Computed values

HSE06 on r²SCAN+rVV10 geometries predicts that polar orthorhombic (Pca21) Hf0.5Zr0.5O2 with Ti on 6.25% of the cation sites (clamped to the polar phase's (111) plane at +3% biaxial strain, in its own lowest orientation, one quasi-random Hf15Zr15Ti2O64 cell) (remark: not checked against measurements) has an energy relative to the polar orthorhombic Pca2_1 film of 0.0 meV per formula unit.

LDA + Kubo-Greenwood on PBEsol geometries gives Cu80O20 in the amorphous state (melt-quenched, atoms at rest) (remark: the same calculation in r2SCAN missed its lab check on glasses; a learned potential made the glass) a zero-temperature resistivity of 264 μΩ·cm.